First-principles data

| Formula | Space group | System | Theory | Remark | Result |
|---|---|---|---|---|---|
| interstitial H near the interface of amorphous Al2O3 on β-Ga2O3(-201) | - | depth of 5.3 Å in amorphous Al2O3 from interface 1, 1 O neighbor(s) in charge state +1, 2 Al neighbor(s) in charge state -1 | DFT-HSE06 | one site in one model; this method missed its lab check | U_eff (q = 0) -4.17 eV |
| monoclinic HfO2 | P21/c | C on O's site next to interstitial H, charge +3, at a 3-fold site of O, C1 symmetry, local vibrational mode: the 2nd highest of 5, a bend or wag of H across its bond to C | DFT-r2SCAN | - | fraction of the mode's kinetic energy localized on the defect's H atom 0.92; fraction of the mode's kinetic energy on one O atom 1.43 Å from the defect C atom 0.04; fraction of the mode's kinetic energy localized on the defect's C atom 0.04 |
| copper at the Σ3 (111)[1-10] symmetric tilt grain boundary in fcc aluminum | - | areal solute density 1/0.83 nm⁻² | DFT-r2SCAN | not checked against measurements | energy change on moving the solute from a substitutional site in bulk Al to the free-surface site where cleavage leaves it 0.14 eV |
| otherwise H-covered Si(001)-2×1 under −1.5% in-plane strain | - | reaction Cl* + H* → HCl(g) (recombinative desorption) with one atom from each of two neighbouring top atoms that aren't dimerised (SiH-Cl and SiH-H), in-plane supercell area 2.29 nm² | transition-state theory on r2SCAN+rVV10 | this method missed its lab check on barriers; a lower path may exist | log k (base 10, s⁻¹), 400 °C -2.2; log k (base 10, s⁻¹), 600 °C 1.3; log k (base 10, s⁻¹), 800 °C 3.5; log k (base 10, s⁻¹), 1000 °C 5.0 |
| gas-phase reaction Ni(vtms)(CO)3 → Ni(vtms)(CO)2 + CO | - | vtms: vinyltrimethylsilane | PBE0-D3(BJ) | - | d_reactant(Ni-C), leaving ligand 1.808 Å; total Wiberg-Mayer bond order to the leaving ligand 0.62; relaxed force constant of the bond that breaks 205 N/m; net charge on the dissociating ligand in the undissociated reactant from Bader analysis -0.16 e; ΔE_elec for dissociation into unrelaxed fragments 147 kJ mol⁻¹ |
| Ga-doped polar orthorhombic Hf0.5Zr0.5O2 (Pca2₁) with Ga on 6.25% of cation sites and charge-compensating vacancies on 1.56% of O sites | - | ε = -1% (biaxial), (001) film, Hf15Zr15Ga2O63 SQS supercell, uniform P reversal, spacer and polar layers trading places | DFT-PBEsol | the same calculation in r2SCAN+rVV10 missed its lab check; real films switch at far lower fields | intrinsic coercive field from the maximum slope of the switching path, forward 8.2 MV/cm; intrinsic coercive field from the maximum slope of the switching path, backward 6.2 MV/cm |
| the reaction cyclo[CH2CH2CHCHCH]* → CpH* + H* on Al/Co-terminated CoAl(110) | - | - | harmonic transition-state theory on optB88-vdW//rev-vdW-DF2 | the same calculation in rev-vdW-DF2 missed its lab check on barriers | log10(kf/s⁻¹) at 200 °C 8.3; log10(kf/s⁻¹) at 300 °C 9.0; log10(kf/s⁻¹) at 400 °C 9.5; log10 of the backward rate constant in site⁻¹ s⁻¹ at 300 °C and unit coverages 3.1 |
| isolated neutral Ar–Ag atom pair | - | pair energy minus the sum of the isolated-atom energies, lowest state found | scalar-relativistic ωB97M-V | not checked against measurements | interaction energy at a separation of 0.25 Å 8918.6 eV; interaction energy at a separation of 0.3 Å 5952.1 eV; interaction energy at a separation of 0.35 Å 4077.6 eV; interaction energy at a separation of 0.4 Å 2846.2 eV; interaction energy at a separation of 0.45 Å 2053.7 eV; interaction energy at a separation of 0.5 Å 1521.1 eV |
| the gas-phase reaction Mo(OEt)5 → Mo(OH)(OEt)4 + C2H4 | - | - | PBE0-D3(BJ) | not checked against measurements | enthalpy of activation, ΔH‡, at T = 298 K for one step 233.6 kJ mol⁻¹; Δ‡S (one step, 298 K, 1 bar) -7 J/(mol K) |
| SiH* → H* + Si* on O-precovered Mo(110) (10.7 O/nm²) | - | slab cell with a surface area of 1.12 nm² | optB88-vdW//rev-vdW-DF2 | not checked against measurements; the layer rearranges into a lower form than its reference; the layer has a lower arrangement that the search missed | ΔrE for separately adsorbed species 0.14 eV |
| amorphous oxide with a metal composition of In:Ga:Zn = 1:3:6 | - | O atom (bonded to 2 Ga and 2 Zn; 3.07 Å from the defect) at an O vacancy holding one H (charge -1; as H on metal; the missing O was bonded to 1 In, 2 Ga and 1 Zn; nearest metals Ga at 1.7 Å, Ga at 1.7 Å, Zn at 1.9 Å, In at 2.6 Å and Ga at 3.2 Å) | DFT-r2SCAN | such values missed their lab check; a learned potential made the glass; metals trap two of the electrons, and in HSE06 such forms are almost never as stable as charge +1 | nuclear quadrupole coupling constant C_Q of ¹⁷O 2.65 MHz; electric field gradient asymmetry parameter 0.81 |
| gas-phase dissociation RhCp(CO)(NCMe)⁻ (rearranged) → RhCp(CO)⁻ + MeCN | - | NCMe: acetonitrile | ωB97M-V//ωB97X-D3(BJ) | not checked against measurements | E_diss at 0 K 0.35 eV |
| W(110) with its terrace covered by 5.3 Cl per nm² | - | etch step *WOCl3 + *Cl → WOCl4(g) (the W is an adatom, and takes Cl from the terrace), 1.13 nm² slab cell | transition-state theory on RPBE//r2SCAN+rVV10 | not checked against measurements; the products lie above the transition state | base-10 logarithm of the rate constant over the barrier, in s⁻¹, at 25 °C 3.1; base-10 logarithm of the rate constant over the barrier, in s⁻¹, at 250 °C 7.2; base-10 logarithm of the rate constant over the barrier, in s⁻¹, at 600 °C 9.4 |
| SiCl2F2* → SiClF2* + Cl* on the Si/Ti-terminated C54-TiSi2(131) surface (lattice parameters a < b < c) | - | - | harmonic transition-state theory on optB88-vdW//rev-vdW-DF2 | the same calculation in rev-vdW-DF2 missed its lab check on barriers | log10(kf/s⁻¹) at 200 °C 10.9; log10(kf/s⁻¹) at 300 °C 11.1; log10(kf/s⁻¹) at 400 °C 11.4; log10 of the backward rate constant in site⁻¹ s⁻¹ at 300 °C and unit coverages -8.4; base-10 logarithm of the reactive sticking coefficient at 300 °C 0.0 |
| commensurately strained In0.5Ga0.5As on (001) InP | - | Ga atom (bonded to 4 As at 2.49 Å; 8.1 Å into the In0.5Ga0.5As from the interface) in a stack | r2SCAN ΔSCF on HSE06 geometries | atoms' shifts narrowly missed their lab check; one small model of the interface; the alloy is an ordered stand-in | ΔEB(Ga 2p) referenced to the average line position inside the In0.5Ga0.5As 0.01 eV |
| Al3Sc | Pm-3m | Si on Al's site | RPBE | not checked against measurements | ΔEf relative to the most stable Si site (Al-rich limit set by E_f = 0 for a native defect) 0.00 eV; ΔEf relative to the most stable Si site (Sc-rich limit set by E_f = 0 for a native defect) 0.00 eV; formation energy above that of the most favorable Si site, for chemical potentials at the middle of their allowed range 0.00 eV |